Calculated properties

At the HSE06 on r²SCAN geometries level, an O atom (bonded to 1 In, 1 Ga and 2 Zn; 2.50 Å from the defect) at an O vacancy (charge +2; the missing O was bonded to 2 Ga and 1 Zn; nearest metals Ga at 1.8 Å, Ga at 2.0 Å, Zn at 2.3 Å, Zn at 3.0 Å and Zn at 3.7 Å) in amorphous InGaZnO4 of low density (5.24 g/cm³) (remark: such values missed their lab check; a learned potential made the glass; includes a lasting rearrangement of the glass) shows a ¹⁷O quadrupolar coupling constant C_Q of 2.72 MHz.